Q: What does r²SCAN+rVV10 give for MnS in No. 194?
A: The hole mass in the heaviest direction is 0.61 mₑ, the holes' distance to the next band at their edge is 0.00 eV, the electrons' least distance to the next band, among the states near their edge is 0.18 eV and the holes' least distance to the next band, among the states near their edge is 0.00 eV.

Task: estimate the r2SCAN result for SrCaPb₂S₄ in No. 129.
Answer: hole mass in the heaviest direction 31.55 mₑ, holes' distance to the next band at their edge 0.02 eV, electrons' least distance to the next band, among the states near their edge 0.00 eV, holes' least distance to the next band, among the states near their edge 0.00 eV, distance from the electrons' edge to the other spin's 0.00 eV and distance from the holes' edge to the other spin's 0.00 eV

Task: estimate the r²SCAN+rVV10 result for NbSe₂IBr in No. 8.
Answer: hole mass in the heaviest direction 4.26 mₑ, holes' distance to the next band at their edge 0.76 eV, electrons' least distance to the next band, among the states near their edge 0.52 eV, holes' least distance to the next band, among the states near their edge 0.63 eV and mean hole mass within the layers 2.03 mₑ

Q: What does r2SCAN give for YHf₂TaO₈ in No. 13 (remark: or more)?
A: The hole mass in the heaviest direction is 50 mₑ.

Task: estimate the r2SCAN result for ordered Sn₀.₅Si₀.₅N in No. 64 (remark: or more).
Answer: hole mass in the heaviest direction 50 mₑ

Task: estimate the r2SCAN result for Ga₃AsS₃ in No. 31 (remark: or more).
Answer: hole mass in the heaviest direction 50 mₑ

Q: What does r2SCAN give for La₂FeN₃ in No. 71?
A: The hole mass in the heaviest direction is 2.93 mₑ, the holes' distance to the next band at their edge is 0.23 eV, the electrons' least distance to the next band, among the states near their edge is 0.18 eV and the holes' least distance to the next band, among the states near their edge is 0.13 eV.

Q: What does r2SCAN give for Pb3V2O8 in R-3m?
A: The hole mass in the heaviest direction is 3.39 mₑ, the holes' distance to the next band at their edge is 0.66 eV, the electrons' least distance to the next band, among the states near their edge is 0.00 eV and the holes' least distance to the next band, among the states near their edge is 0.41 eV.

Q: What does r²SCAN+D4 give for Ge₂Te₃Br₄ in No. 164 (remark: or more)?
A: The hole mass in the heaviest direction is 50 mₑ.

Task: estimate the r2SCAN result for trigonal Y₂O₂S.
Answer: hole mass in the heaviest direction 6.62 mₑ, holes' distance to the next band at their edge 0.00 eV, electrons' least distance to the next band, among the states near their edge 2.03 eV and holes' least distance to the next band, among the states near their edge 0.00 eV

Task: estimate the r2SCAN result for Ga₇Si₂P₇ in No. 25.
Answer: hole mass in the heaviest direction 0.85 mₑ, holes' distance to the next band at their edge 0.03 eV, electrons' least distance to the next band, among the states near their edge 0.04 eV, holes' least distance to the next band, among the states near their edge 0.01 eV, distance from the electrons' edge to the other spin's 0.00 eV and distance from the holes' edge to the other spin's 0.00 eV

Q: What does r2SCAN give for CsSnAs3O6 in R3?
A: The hole mass in the heaviest direction is 5.57 mₑ, the holes' distance to the next band at their edge is 0.50 eV, the electrons' least distance to the next band, among the states near their edge is 0.00 eV, the holes' least distance to the next band, among the states near their edge is 0.39 eV, the distance from the electrons' edge to the other spin's is 0.00 eV and the distance from the holes' edge to the other spin's is 0.00 eV.

Task: estimate the r²SCAN+rVV10 result for TlLaSe₂ in No. 166.
Answer: hole mass in the heaviest direction 0.48 mₑ, holes' distance to the next band at their edge 1.06 eV, electrons' least distance to the next band, among the states near their edge 0.27 eV, holes' least distance to the next band, among the states near their edge 0.97 eV, distance from the electrons' edge to the other spin's 0.00 eV and distance from the holes' edge to the other spin's 0.00 eV

Q: What does r²SCAN+rVV10 give for ordered CuI₀.₅Cl₀.₅ in No. 122?
A: The hole mass in the heaviest direction is 1.44 mₑ, the holes' distance to the next band at their edge is 0.00 eV, the electrons' least distance to the next band, among the states near their edge is 1.80 eV and the holes' least distance to the next band, among the states near their edge is 0.00 eV.

Q: What does r²SCAN+rVV10 give for RhSeCl in No. 186?
A: The hole mass in the heaviest direction is 2.56 mₑ, the holes' distance to the next band at their edge is 0.34 eV, the electrons' least distance to the next band, among the states near their edge is 0.06 eV, the holes' least distance to the next band, among the states near their edge is 0.00 eV, the distance from the electrons' edge to the other spin's is 0.00 eV and the distance from the holes' edge to the other spin's is 0.00 eV.

Task: estimate the r2SCAN result for AcSbO₄ in No. 88.
Answer: hole mass in the heaviest direction 8.10 mₑ, holes' distance to the next band at their edge 0.00 eV, electrons' least distance to the next band, among the states near their edge 1.97 eV and holes' least distance to the next band, among the states near their edge 0.00 eV

Q: What does r2SCAN give for Cd2Ge3O8 in C2/m?
A: The hole mass in the heaviest direction is 32.44 mₑ, the holes' distance to the next band at their edge is 0.37 eV, the electrons' least distance to the next band, among the states near their edge is 3.83 eV, the holes' least distance to the next band, among the states near their edge is 0.25 eV, the distance from the electrons' edge to the other spin's is 0.00 eV and the distance from the holes' edge to the other spin's is 0.00 eV.

Q: What does r²SCAN+rVV10 give for LuI₂Br in No. 12?
A: The hole mass in the heaviest direction is 1.86 mₑ, the holes' distance to the next band at their edge is 0.67 eV, the electrons' least distance to the next band, among the states near their edge is 0.04 eV, the holes' least distance to the next band, among the states near their edge is 0.38 eV, the mean mass of the heavier carrier is 1.05 mₑ and the ratio of the heavier carrier's mean mass to the lighter one's is 1.03.

Q: What does r2SCAN give for Rb₂AgAsCl₆ in No. 225?
A: The hole mass in the heaviest direction is 0.449 mₑ, the holes' distance to the next band at their edge is 1.11 eV, the greatest mass of either carrier in any direction is 0.45 mₑ and the greater of the two carriers' density-of-states masses is 1.21 mₑ.

Q: What does r2SCAN give for rock-salt BaO?
A: The hole mass in the heaviest direction is 1.035 mₑ and the holes' distance to the next band at their edge is 0.24 eV.

Q: What does r²SCAN+rVV10 give for KMnAs in No. 129 (remark: or more)?
A: The hole mass in the heaviest direction is 50 mₑ.

Q: What does r²SCAN+rVV10 give for Mn₃As₂ in No. 72?
A: The hole mass in the heaviest direction is 3.01 mₑ, the holes' distance to the next band at their edge is 0.17 eV, the electrons' least distance to the next band, among the states near their edge is 0.01 eV and the holes' least distance to the next band, among the states near their edge is 0.01 eV.

Task: estimate the r²SCAN+rVV10 result for takedaite (Ca₃(BO₃)₂).
Answer: hole mass in the heaviest direction 14.89 mₑ, holes' distance to the next band at their edge 0.29 eV, electrons' least distance to the next band, among the states near their edge 0.84 eV, holes' least distance to the next band, among the states near their edge 0.00 eV, distance from the electrons' edge to the other spin's 0.00 eV and distance from the holes' edge to the other spin's 0.00 eV

Task: estimate the r2SCAN result for NaHf2N3 in Cmcm (remark: or more).
Answer: hole mass in the heaviest direction 50 mₑ